Computed values

CaPt5Bi6 [R32] by PET-OMat-S (machine-learned potential) (remark: doubtful: the cell and its end members may not have kept one structure) -> ΔE_mix vs. P63/mmc CaBi and P63/mmc PtBi -4.972 meV/atom